* Hg5S2SeTe2 [I4mm]: MS2 average DOS within approximately ±0.2 eV of the Fermi level 0.459 states/eV per atom